First-principles data

formula & space group & theory & reflectivity (450 nm) [%] & reflectivity (550 nm) [%] & reflectivity (633 nm) [%] & reflectivity (650 nm) [%] \\
\hline
Pd₇Al₃ & C2/m & DFT-r2SCAN & 57 & 60 & 61 & 61 \\
La3Ge3Si2 & Cmcm & DFT-r2SCAN & 45 & 50 & 56 & 57 \\
In₃Ga₄ & I4/mmm & DFT-r2SCAN & 92 & 92 & 92 & 92 \\
Mg₂Rh₃Sb & Cmmm & DFT-r2SCAN & 46 & 49 & 49 & 49 \\
CaLa2Ga6 & P6/mmm & DFT-r2SCAN & 44 & 43 & 45 & 46 \\
ThMoB₄ & Cmmm & DFT-r2SCAN & 43 & 43 & 46 & 46 \\
Y₂Pd₄ZnGa₃ & P-4m2 & DFT-r2SCAN & 39 & 61 & 69 & 70 \\
Fe₄Ni & Fmmm & DFT-r2SCAN & 52 & 54 & 56 & 56 \\
RhCu₂Au & P4/mmm & DFT-r2SCAN & 61 & 64 & 65 & 66 \\
YAgGe₂ & P2₁/m & DFT-r2SCAN & 55 & 56 & 53 & 52 \\
Ni3Rh2Ga8 & Cmmm & DFT-r2SCAN & 43 & 50 & 60 & 63 \\
Ti₆TaAl₅ & Cmmm & DFT-r2SCAN & 53 & 58 & 60 & 59 \\